[r2SCAN+SOC] In₂Sc₃Se₆ in C2/m, (010) facet, 17.3 Å film: work function = 5.09 eV
[PET-OMat-S (machine-learned potential)] PtNi₄Rh₃Ag in Cm: bulk modulus B_0 = 180 GPa
[r2SCAN] zinc metagermanate ilmenite, Ge-site Se (Se_{Ge}), 1 in 8: a = 5.010 Å, lattice parameter c = 13.88 Å, doped-site bond distance d_avg, averaged over the 6 nearest neighbours = 2.034 Å, relative change in volume per atom = 1.958 %
[PBEsol] Fe₂BaH₆ in P6/mmm: cell volume per atom = 9.8 A^3/atom
[HSE06] PtMnBaO₆ in P312, (112̄0) facet, 5.1 Å film (remark: doubtful: the cells may be in different spin or electronic states, so their differences needn't come from the stated change): maximum site-projected spin moment = 1.782 μ_B
[HSE06] TiMgSiO₅ in P1, Mg-site Bi (Bi_{Mg}) (site 2 of 2), 1 in 4: computed width of the largest electronic gap close to E_F = 3.377 eV, computed energy gap between occupied and unoccupied states = 0.550 eV, total spin magnetic moment of the cell = 1 μ_B, maximum site-projected spin moment = 0.838 μ_B
[r2SCAN] C15 Co₂Nb in Fd3̄m, Nb-site Ir (Ir_{Nb}), 1 in 8 (remark: doubtful): total spin magnetic moment of the cell = 27.46 μ_B, maximum site-projected spin moment = 1.877 μ_B
[EAM (force field)] TiAl3Cu in Cm: isotropic shear modulus μ (Hill approximation) = 33.53 GPa, Hill-averaged Young's modulus = 87.88 GPa, max. Γ phonon freq. (computed cell) = 287.2 cm^-1, ν_H = 0.310, longitudinal sound velocity v_l (polycrystalline) = 5.535 km s⁻¹, v_t (polycrystal) = 2.903 km s⁻¹
[HISS] TlGd₂ in P6₃/mmc: net spin moment = 5.06 Bohr magnetons per atom
[r2SCAN] PdPtTe₃Se, 2D slab (remark: doubtful): work function = 5.29 eV
[PBEsol] Pd₃Ta₂ in I4/mmm, Ta-site vanadium, 1 in 10: density of states within about 0.4 eV of the Fermi energy = 0.711 states/eV per atom
[r2SCAN] Ti₅Te₄ in I4/m, (110) facet, 7.1 Å film: specific surface energy = 0.39 J m⁻²